| Crystal | Symmetry | System | Theory | Remark | Result |
|---|---|---|---|---|---|
| (010)-oriented TiBi2 surface | Fddd, #70 | film 10.1 angstroms in thickness | LDA | - | N(E) within ~0.2 eV of EF 0.808 states/eV per atom |
| LaSb2 (lanthanum diantimonide) | P4/nmm, #129 | - | PBEsol | - | N(E) within ~0.2 eV of EF 0.834 states/eV per atom |
| LaPt2B2C | I4/mmm | - | PBEsol | - | N(E) within ~0.2 eV of EF 0.354 states/eV per atom |
| Sc2Au3Ag | P4mm | (110) surface, 7.4 Å film | PBEsol | - | N(E) within ~0.2 eV of EF 0.690 states/eV per atom |
| MgYScAl | F-43m | (110) surface, 10.0 Å film | HSE06 | - | N(E) within ~0.2 eV of EF 0.484 states/eV per atom |
| Cu2PS4 | I-42m, #121 | - | HSE06 | - | N(E) within ~0.2 eV of EF 0.730 states/eV per atom |
| MnRhTe | - | (110) film, about 11 Å thick (on the ordered crystal's own axes), with Fe for the outermost Mn | r2SCAN | - | N(E) within ~0.2 eV of EF 0.432 states/eV per atom; spin polarization ratio near the Fermi energy 39.73 %; largest on-site spin moment 4.195 Bohr magnetons |
| (101)-oriented CuHfP2 surface | P4/nmm, #129 | film 9.9 angstroms in thickness | HSE06 | - | N(E) within ~0.2 eV of EF 0.330 states/eV per atom |
| (100)-oriented WRhNi6 surface | I4/mmm, #139 | film 9.1 angstroms in thickness | HSE06 | - | N(E) within ~0.2 eV of EF 0.326 states/eV per atom; spin polarization ratio near the Fermi energy 8.10 %; largest on-site spin moment 1.065 Bohr magnetons |
| (001)-oriented Pt8Ge surface | I4/mmm, #139 | film 5.9 angstroms in thickness | r2SCAN | - | N(E) within ~0.2 eV of EF 1.112 states/eV per atom |
| (100)-oriented Co2NiAg surface | I4/mmm, #139 | film 7.1 angstroms in thickness | r2SCAN | - | N(E) within ~0.2 eV of EF 0.824 states/eV per atom; spin polarization ratio near the Fermi energy -70.41 %; largest on-site spin moment 2.115 Bohr magnetons |
| (010)-oriented MgYRh surface | Pnma, #62 | film 8.1 angstroms in thickness | TM | doubtful | N(E) within ~0.2 eV of EF 0.573 states/eV per atom |
| CoTi2Ge2 | P4/mbm | (100) surface, 12.1 Å film | r²SCAN+rVV10 | - | N(E) within ~0.2 eV of EF 0.537 states/eV per atom |
| (11-20)-oriented HfPd2P2 surface | P-3m1, #164 | film 7.8 angstroms in thickness | optB88-vdW | - | N(E) within ~0.2 eV of EF 0.547 states/eV per atom |
| Hf2ZrNi | Pnma | (100) surface, 8.8 Å film | r2SCAN | - | N(E) within ~0.2 eV of EF 0.971 states/eV per atom |
| MgCu2In | - | (110) film, about 11 Å thick, with Au for the outermost Cu | BEEF-vdW | - | N(E) within ~0.2 eV of EF 0.300 states/eV per atom |
| (001)-oriented V4AgTe8 surface | F-43m, #216 | film 5.4 angstroms in thickness | PBEsol | - | N(E) within ~0.2 eV of EF 0.724 states/eV per atom; spin polarization ratio near the Fermi energy -25.84 %; largest on-site spin moment 0.743 Bohr magnetons |
| CoB (cobalt monoboride) | Pnma, #62 | (110) surface plane, film 7.8 angstroms in thickness | PBEsol | - | N(E) within ~0.2 eV of EF 0.560 states/eV per atom |
| TaNbSi | Fmmm | (110) surface, 8.8 Å film | HISS+SOC | - | N(E) within ~0.2 eV of EF 0.445 states/eV per atom |
| (100)-oriented IrNi surface | I41/amd, #141 | film 3.6 angstroms in thickness | TM | - | N(E) within ~0.2 eV of EF 1.928 states/eV per atom |
| Ti3PdAl2 | - | (100) film, about 10 Å thick ({110} on the underlying tetragonal axes), with In for the outermost Al | r2SCAN | doubtful | N(E) within ~0.2 eV of EF 0.728 states/eV per atom; spin polarization ratio near the Fermi energy 9.35 %; largest on-site spin moment 0.994 Bohr magnetons |
| HfNbAg | P4/nmm | - | HSEsol | - | N(E) within ~0.2 eV of EF 0.634 states/eV per atom |
| (11-20)-oriented PtAu2 surface | P-3m1, #164 | film 5.7 angstroms in thickness | vdW-DF2 | - | N(E) within ~0.2 eV of EF 0.555 states/eV per atom |
| (11-20)-oriented Mn2IrN surface | P-6m2, #187 | film 4.0 angstroms in thickness | PBEsol | doubtful: the cell isn't fully relaxed | N(E) within ~0.2 eV of EF 1.084 states/eV per atom; spin polarization ratio near the Fermi energy -8.32 %; largest on-site spin moment 2.620 Bohr magnetons |
| Fe3GaAl2 | P4/mmm, #123 | - | HISS | - | N(E) within ~0.2 eV of EF 0.263 states/eV per atom; spin polarization ratio near the Fermi energy -39.58 %; largest on-site spin moment 2.536 Bohr magnetons |
| Fe3Al (triiron aluminide) | P63/mmc, #194 | (0001) surface plane, film 10.3 angstroms in thickness | PBEsol | - | N(E) within ~0.2 eV of EF 0.966 states/eV per atom; spin polarization ratio near the Fermi energy -26.43 %; largest on-site spin moment 2.390 Bohr magnetons |
| La3Pt3Ni | Imm2 | (100) surface, 10.1 Å film | PBEsol | - | N(E) within ~0.2 eV of EF 0.686 states/eV per atom |
| CaYAuSn | F-43m | (110) surface, 12.9 Å film | mBEEF | - | N(E) within ~0.2 eV of EF 0.388 states/eV per atom |
| (100)-oriented La2Rh2Pd surface | Immm, #71 | film 6.9 angstroms in thickness | vdW-DF2 | - | N(E) within ~0.2 eV of EF 0.871 states/eV per atom |
| ScTaGa | P4/nmm, #129 | - | r2SCAN | - | N(E) within ~0.2 eV of EF 0.400 states/eV per atom |
| PdNi3GeSi | P3m1, #156 | - | r²SCAN-L | - | N(E) within ~0.2 eV of EF 0.558 states/eV per atom |
| (001)-oriented Pt4In surface | Imma, #74 | film 13.9 angstroms in thickness | rev-vdW-DF2 | - | N(E) within ~0.2 eV of EF 0.825 states/eV per atom |